DFT results

gaseous CoOCp(CO) was studied in PBE0-D3(BJ)//ωB97X-D3(BJ) (remark: the singlet is spin-contaminated, so the true gap may be twice this; a species has a lower, rearranged form), where its singlet energy relative to the triplet equals 25.6 kJ/mol.
Within RPBE//r2SCAN+rVV10, ethanol adsorbed on pristine Co(0001) (0.84 nm² supercell) (remark: not checked against measurements) is found to have a molecular adsorption energy (negative if bound) of 0.08 eV.
Within PBEsol on HSE06 geometries, Co in an interstitial position in 4H-SiC (4H polytype, charge +1, spin 1, about C3v symmetry, nucleus: Co with 6 C at 2.12 to 2.29 Å and 6 Si at 2.12 to 2.53 Å, part of the defect and with the most spin) (remark: not checked against measurements) is found to have a cobalt-59 electric quadrupole coupling constant eQV_zz/h of -4.94 MHz.
CaSi [Cmcm] (0.2 at.% excess Ca) was studied in RPBE + dilute-defect thermodynamics (remark: the same calculation in r2SCAN missed its lab check on diffusion in compounds), where its sum of effective vacancy formation and migration energies for Ca vacancy diffusion along b at 300 °C equals 3.62 eV.
an intermediate formed when In(CH3)3 undergoes gas-phase ligand exchange with BH3 to yield InH(CH3)2 and BH2CH3 (singlet state, old and new bonds both present) was studied in ωB97X-D3(BJ), where its S − S(separated reactants) at 298 K and 1 bar equals -148.7 J/(mol K), its r(In–B) for the extra bond linking the two reactants equals 2.45 angstrom, its bond order (Mayer) of the additional In···B bonding interaction between the reactants equals 0.25 and its net Hirshfeld charge on the first reactant moiety equals 0.31 e.
Within ωB97M-V//ωB97X-D3(BJ), the reactant complex of the gas-phase ligand exchange Co(CH2CHCH2)(CO)3 + Zn(C2H5)2 → Co(C2H5)(CO)3 + Zn(CH2CHCH2)(C2H5) (singlet) (remark: not checked against measurements) is found to have an enthalpy relative to the separated reactants at 298 K of 21.4 kJ/mol.
Within DFT (r2SCAN), an O atom (bonded to 1 Ga and 2 Zn; 1.86 Å from the defect) at interstitial H (charge +1; as a hydroxyl; nearest metals Ga at 2.3 Å, Zn at 2.6 Å, Ga at 2.7 Å, Zn at 2.9 Å and Zn at 3.1 Å) in amorphous Ga-Zn oxide (Ga:Zn = 1:5) (remark: not checked against measurements; a learned potential made the glass; without the cell's charged background, about 0.2 eV higher per unit of positive charge; with the core hole its sign may differ) is found to have a ΔE_B(O 1s, initial state) with respect to the pristine-film O average of -0.32 eV and an initial-state contribution to the O 1s binding energy shift, referenced to the same atom with no defect present of 0.26 eV.
Within rev-vdW-DF2, CCHCHCC(ads) → CHCC(ads) + CHC(ads) on Ru(10-15) (remark: not checked against measurements) is found to have a ΔE_r (each adsorbed species calculated separately) of 0.00 eV.
Within ωB97M-V//ωB97X-D3(BJ), the unimolecular decomposition of the free GaFI2 cation to I + GaFI⁺ (remark: not checked against measurements) is found to have a dissociation energy D_0 of 0.97 eV.
Interstitial N in beta-Ga2O3 [C2/m] (net spin 1 μB at charge 0 and 0 μB at charge -1, in a metastable form at charge -1) was studied in DD-r2SCAN (remark: the host also self-traps holes; such values missed their lab check), where its vertical emission energy for radiative hole capture at charge state -1 equals 3.16 eV.
Y-site Sn in cubic Y2O3 [Ia-3] (charge +1, on the Y site with 6 O at 2.28 Å, atom: Y with 6 O at 2.24 to 2.38 Å, 3.5 Å from the defect) was studied in r2SCAN ΔSCF (remark: such values missed their lab check, which had only other elements), where its Y 3d core-level shift relative to the same site in the perfect crystal equals 0.37 eV, its Y 3d core-level binding energy shift relative to the average over Y sites in the perfect crystal equals 0.35 eV, its Y 3d BE shift due to initial-state effects, relative to the same lattice site in the pristine bulk equals 0.37 eV and its final-state contribution to the Y 3d core-level shift relative to the same site in the perfect crystal equals 0.00 eV.
B2H6 on clean W(110) (undissociated, 0.88 molecules/nm²) was studied in r2SCAN+rVV10 (remark: this method missed its lab check; partly dissociated, with a bond stretched by over 18%; at best metastable, as a reacted form is lower in r2SCAN+rVV10), where its adsorption energy (negative if bound) equals -1.54 eV.
A Ga atom (neighbours O at 1.84, 1.86, 1.86 and 1.90 Å; nearest metal Ga at 3.04 Å; 5.3 Å from the defect) at an O vacancy holding one H (charge 0; as H on metal; the missing O was bonded to 3 Ga; nearest metals Ga at 1.8 Å, Ga at 1.8 Å, Ga at 2.4 Å, Ga at 3.4 Å and Ga at 3.5 Å) in amorphous In-Ga-O with In:Ga = 1:5 was studied in LAK on r2SCAN geometries (remark: a learned potential made the glass; this form is never the stable one in HSE06), where its integrated s spin density within the atom's PAW sphere equals 0.005 electrons, its atomic p spin population (PAW sphere) equals 0.005 electrons and its d contribution to the atomic spin moment inside the PAW sphere equals 0.001 electrons.
gaseous PCl4 (name: phosphorus tetrachloride) was studied in binary-encounter-Bethe (BEB) theory on Hartree-Fock orbitals with an ωB97M-V threshold (remark: not checked against measurements), where its ⟨σ_ion v⟩ for Maxwellian electrons at kT_e = 2 eV equals 2.8e-16 m³/s, its ⟨σ_ion v⟩ for Maxwellian electrons at kT_e = 3 eV equals 2.4e-15 m³/s, its ⟨σ_ion v⟩ for Maxwellian electrons at kT_e = 5 eV equals 1.8e-14 m³/s and its ⟨σ_ion v⟩ for Maxwellian electrons at kT_e = 10 eV equals 9.8e-14 m³/s.
the reaction Mo(NH3)Cl* → Mo(NH2)Cl* + H* on Mo/N-terminated β-Mo2N(001) was studied in harmonic transition-state theory on optB88-vdW//rev-vdW-DF2 (remark: the same calculation in rev-vdW-DF2 missed its lab check on barriers), where its base-10 logarithm of the forward reaction rate constant in s⁻¹ at 200 °C equals 6.2, its base-10 logarithm of the forward reaction rate constant in s⁻¹ at 300 °C equals 7.1 and its base-10 logarithm of the forward reaction rate constant in s⁻¹ at 400 °C equals 7.8.
NbCl5/Si(100)-(2×1)-H (one H bonded to each dimer atom) (undissociated, 0.85 molecules/nm²) was studied in RPBE-D3//r2SCAN+rVV10 (remark: not checked against measurements), where its adsorption energy (negative if bound) equals -0.67 eV.
an adlayer of dmap on Cu(111) (0.9 nm² cell, dmap: 1-dimethylamino-2-propoxide) was studied in rev-vdW-DF2 (remark: not checked against measurements; the surface itself rearranges; at best metastable in rev-vdW-DF2; a forced packing, past saturation), where its integral formation energy per adsorbate at 5.5 nm⁻² coverage, vs. CH4(g), H2O(g), NH3(g) and H2(g) equals 5.37 eV.
an N interstitial at the Σ3 (112)[1-10] symmetric tilt grain boundary of CsCl-type NiAl (solute coverage 4.98 atoms/nm²) was studied in DFT (r2SCAN), where its nearest-neighbor N-Al distance (shortest) equals 1.90 angstrom, its nearest-neighbor N-Ni distance (shortest) equals 1.90 angstrom, its net Bader charge of the N solute atom equals -2.34 e and its additional expansion perpendicular to the boundary plane vs. the clean boundary equals 0.17 angstrom.
the loss of one I atom from adsorbed SiFI3 to the Ni/Si-terminated NiSi(111) surface, leaving SiFI2* and I* was studied in RPBE//rev-vdW-DF2, where its TS energy vs. gas-phase reactant equals 0.56 eV.
Within r2SCAN+rVV10 with PBEsol's Born charges and ε∞, Ba-substituted perovskite SrTiO3 (2 Ba on Sr sites per 8 formula units) (one quasi-random cell, stress-free, space group Cm, pseudocubic axes a ≤ b ≤ c, single domain at 0 K and fixed strain) (remark: this method missed its lab check; seems to include a switch that may be irreversible; the cell is polar, so this may be a frozen ferroelectric's response; omits the quantum motion that keeps real SrTiO3 non-polar) is found to have an effective dielectric constant along the a axis over a ±1 MV/cm field range of 236, a P(1 MV/cm) − P(0) along a in the stiffer sense of 13.72 μC cm⁻², an a-axis stored energy density U at 1 MV/cm for the stiffer polarity of 4.86 J/cm³, a field-induced polarization along a at 1 MV/cm (softer sense) of 27.90 μC cm⁻² and a stored energy density ∫E dP from 0 to 1 MV/cm along a, in the softer sense of 4.31 J/cm³.
the dissociation of Al(Me-amd)I2* to Al(Me-amd)I* and I* on Al/Sc-terminated Al3Sc(111) (Me-amd: N,N'-dimethylacetamidinate) was studied in RPBE//rev-vdW-DF2, where its TS energy vs. gas-phase reactant equals -0.24 eV.
Within HSE06 on r2SCAN geometries, an O atom (bonded to 2 In and 2 Zn; 3.35 Å from the defect) at an O vacancy holding one H (charge +1; as H on metal; the missing O was bonded to 1 In, 1 Ga and 1 Zn; nearest metals Ga at 1.8 Å, Zn at 2.1 Å, In at 2.4 Å, Zn at 3.0 Å and Ga at 3.5 Å) in amorphous form of InGaZnO4 (remark: such values missed their lab check; a learned potential made the glass; includes a lasting rearrangement of the glass) is found to have an oxygen-17 quadrupolar coupling C_Q of 2.06 MHz.
Within ωB97M-V//ωB97X-D3(BJ), the gas-phase DEA channel Fe(O2CH) + e⁻ → Fe⁻ + O2CH (remark: not checked against measurements; unsure, as CCSD(T) disagrees; a ground state's spin is unsure) is found to have a thermochemical threshold at 0 K of 3.49 eV.
Al-site Y in α-Al2O3 [R-3c] (charge +1, spin 1/2, about C1 symmetry, nucleus: Al with 6 O at 1.84 to 1.98 Å, 1.88 Å from the atom with the most spin) was studied in r2SCAN on HSE06 geometries (remark: the isotropic part lacks core polarization), where its ²⁷Al Fermi contact coupling A_iso equals -15.5 MHz and its axial part b of the aluminum-27 hyperfine interaction (A∥ = A_iso + 2b) equals 0.62 MHz.